crystal; space group; functional; atomic volume [Å³ per atom]
OsAsP; P2/m; r2SCAN meta-GGA; 16